| Crystal | Space group | Method | Result |
|---|---|---|---|
| rhombohedral Y$_{3}$Ag$_{4}$InS$_{8}$ | R$\bar{3}$m | r²SCAN+rVV10 shifted to the HSE06 gap | long-wavelength limit of the optical refractive index n$_{∞}$ 2.77; high-frequency dielectric constant 7.65; index of refraction n for 589 nm light 2.96; double refraction at long wavelengths 0.108; optical anisotropy Δn (589 nm) 0.158; lowest photon energy with direct absorption coefficient α$_{dir}$ ≥ 1 μm⁻¹ 1.40 eV |
| orthorhombic ThFe$_{2}$SiC | Cmcm | r2SCAN meta-GGA | relative change in magnetic moment per unit volumetric strain, (dM/M)/(dV/V) 1.21; modulus of hydrostatic compression 144 GPa |
| tetragonal Fr$_{3}$PoF$_{8}$ | I$\bar{4}$2m | r2SCAN meta-GGA | magnetization 0.045 T; spin polarisation at the Fermi level 28 % |
| triclinic LiBaF$_{4}$ | P$\bar{1}$ | r²SCAN shifted to the HSE06 gap | lowest photon energy with direct absorption coefficient α$_{dir}$ ≥ 1 μm⁻¹ 3.32 eV; computed absorption threshold measured from the band-gap energy 0.09 eV; lowest photon energy with direct absorption coefficient α$_{dir}$ ≥ 10 μm⁻¹ 3.47 eV; α$_{direct}$ at λ = 589 nm 0.00 per μm; ideal PCE at 0.5 μm absorber thickness (direct transitions only) 2.1 % |
| tetragonal MgTi$_{4}$Ir$_{5}$ | P4/mmm | r2SCAN meta-GGA | interband ε$_{2}$ averaged over 800–2500 nm 29 |
| orthorhombic BaAu$_{5}$Ga$_{3}$ | Cmcm | r2SCAN meta-GGA | L* value 83; CIELAB a* (+ red, − green) 1; yellowness (b*) 6; CIE 1976 a,b chroma 6 |
| monoclinic LaHgO$_{2}$Cl | P2$_{1}$/m | r²SCAN with spin–orbit coupling | VB spin splitting 0.00 meV; α (VB spin splitting) 0.00 eV Å; conduction band spin-splitting energy 0.00 meV; SOC-induced spin-splitting parameter α (conduction band) 0.00 eV Å |
| monoclinic SrTeSe$_{2}$ | Pm | r²SCAN+rVV10 | second-order elastic constant C$_{11}$ 47.4 GPa; second-order elastic constant C$_{12}$ 15.8 GPa; second-order elastic constant C$_{13}$ 16.9 GPa; second-order elastic constant C$_{22}$ 84.0 GPa; second-order elastic constant C$_{23}$ 30.3 GPa; second-order elastic constant C$_{33}$ 57.1 GPa |